Formula, Symmetry, Case, Functional, Remark, Result
amorphous indium-gallium oxide (1:1 In:Ga), -, "Ga atom (bonded to 4 O; to 5 O without the defect; 2.36 Å from the defect) at an O vacancy with one H 3.0 Å away (charge +1; as H on metal; the missing O was bonded to 2 In and 2 Ga; the metals nearest to the vacant site are In at 2.2 Å, Ga at 2.4 Å, Ga at 2.4 Å, In at 2.8 Å and Ga at 3.4 Å)", LAK on r2SCAN geometries, such values missed their lab check; a learned potential made the glass, ⁷¹Ga QCC (C_Q) -17.7 MHz
β-Ga2O3, -, "substitutional yttrium on the gallium site, octahedral Ga site, neutral", HSE06 (partly with r2SCAN force constants) + T-matrix, not checked against measurements, "lowest resonant phonon-scattering frequency, sharp or broad, from the scattering phase shifts 2.7 THz"
a-InGaZnO (In:Ga:Zn = 10:1:1), -, "Zn atom (bonded to 4 O at 1.89 to 1.96 Å), defect-free, quenched sample 6", HSE06 on r2SCAN geometries, "such values missed their lab check; a learned potential made the glass; the sign means little, as η is near 1", ⁶⁷Zn NMR quadrupolar coupling parameter C_Q 20.5 MHz
Ta2C, P-3m1, "Mg migration by the vacancy mechanism, on Ta's site, paired with a vacancy of Ta", r²SCAN, -, μ(Mg) at the transition state 0 Bohr magnetons; saddle-point relaxation volume -2.6 Å³; d_min(Mg-C) at the TS 2.20 Å; d_min(Mg-Ta) at the TS 2.82 Å
TaSi2, "P6222, hexagonal", "vacancy-assisted zirconium migration, on Ta's site, paired with a vacancy of Ta", optB86b-vdW on r2SCAN geometries, the same calculation in r2SCAN missed its lab check; an upper bound, activation energy of diffusion at a fixed vacancy concentration 5.37 eV
α-cristobalite SiO2(101) slab with 4.9 single Si–OH groups per square nanometer of surface, -, "reaction O-H* + TiCp(NMe2)3 → O-Ti(C5H5)(NMe2)2* + HNMe2 (first ligand exchange), 1.63 nm² cell", r2SCAN+rVV10, this method missed its lab check on barriers; a barrierless path may exist; a higher saddle may lie on the way; includes a rearrangement after desorption; the saddle covers only a later part of the step, overall energy barrier including desorption (largest rise from any state to a subsequent one) 0.25 eV
solid Ga(C5H7O3)3 (C5H7O3 has SMILES COC(=O)C=C(C)[O-]), -, "molecular crystal, space group P-1, 2 formula units per primitive cell, hypothetical packing copied from the Al analogue", rev-vdW-DF2, this method missed its lab check on differences between like compounds; this functional's sublimation energies depend on the pseudopotentials, ΔH_sub(298 K) 139.4 kJ/mol
ZnSe, "F-43m, cubic", "in tension along [110], other stresses relaxed", r²SCAN, -, transverse strain ε_[001] under an applied tensile strain of 1% -0.6 %; transverse strain ε_[001] under an applied tensile strain of 2.5% -1.5 %; transverse strain ε_[001] under an applied tensile strain of 5% -3.1 %; transverse strain ε_[001] under an applied tensile strain of 7.5% -4.7 %; transverse strain ε_[001] under an applied tensile strain of 10% -6.4 %; transverse strain ε_[001] under an applied tensile strain of 12.5% -8.2 %